Computed values

According to r²SCAN, wurtzite AlN with Ca on 4.17% of the cation sites and Hf on 4.17% of the cation sites (stress-free, one quasi-random Al44Ca2Hf2N48 cell, single domain) (remark: not checked against measurements) has a piezoelectric coefficient e33 of 1.67 C/m2, a piezoelectric coefficient e31 of -0.60 C/m2, a piezoelectric coefficient e15 of -0.31 C/m2 and an e31,f of -1.18 C/m2.

At the HSE06 level, interstitial C in zinc-blende BP [F-43m] shows a r_min(C–B), charge state q = +1 of 1.44 Å and a r_min(C–B), charge state q = -1 of 1.54 Å.

At the CCSD(T)//ωB97X-D3(BJ) level, the gas-phase dissociation BF2I → BF2 + I (remark: not checked against measurements) shows a dissociation energy at 0 K of 3.47 eV.

According to GGA-PBEsol, silicon-doped zinc blende GaN, 18.8% of cation sites, with vacancy compensation on 6.25% of cation sites (stress-free, one quasi-random Ga36Si9N48 cell) (remark: not checked against measurements) has an a lattice parameter of 4.429 Å.

According to HSE06 (relaxed in HSE06), an interstitial O2 molecule in amorphous In-Zn oxide (In:Zn = 1:2) (at a site beside a void where it rests at charge 0 as a triplet O2 molecule, with O bonded to no metal, and O bonded to Zn at 2.34 Å, Zn at 2.44 Å) (remark: a learned potential made the glass; not checked against measurements, and a related check on crystals missed; one site in one model; includes a lasting rearrangement of the glass) has an effective U of the defect of 0.40 eV.

At the transition-state theory on HSE06-D3(BJ)//r2SCAN+rVV10 level, the reaction O-H* + Si(OH)(OtBu)3 → O-Si(OH)(OtBu)2* + tBuOH (Si(OH)(OtBu)3 = tris(tert-butoxy)(hydroxy)silane) on SiOCH, modeled as methylated amorphous SiO2 with 2.8 Si-CH3 and 1.4 OH per nm² (1.45 nm² cell, gas at 10 Pa) (remark: r2SCAN+rVV10 missed its lab check on sticking probabilities; one patch of a glass that a learned potential made; the slab may have a lower form) shows an activation energy of the reaction from the adsorbed state, from the local Arrhenius slope at 250 °C of 1.21 eV, a log10 of the surface reaction rate constant relative to the adsorbed state, k in s⁻¹, T = 250 °C of 0.1, a log10 of the rate constant of the reverse reaction in s⁻¹ at 250 °C of 0.3 and a log10 of the reaction probability per surface collision at 250 °C of -9.4.

At the rev-vdW-DF2//r2SCAN+rVV10 level, the etch step SOCl2(g) → Cl (on 1 Ti) + SOCl (on 1 O and 1 Ti) (SOCl2 breaking its S-Cl bond) on clean rutile TiO2(110) surface (1.15 nm² cell) (remark: not checked against measurements; sensitive to the slab's thickness) shows an initial-state adsorption energy E_ads (negative values indicate binding) of -0.84 eV and an energy change from the separated reactants to the product of -1.73 eV.

According to ωB97M-V//ωB97X-D3(BJ), gaseous PFBr (name: bromofluorophosphorus) has an energy of the optimised cation relative to the vertically ionised molecule of -0.22 eV and an energy change of the anion on relaxation from the neutral geometry of -0.23 eV.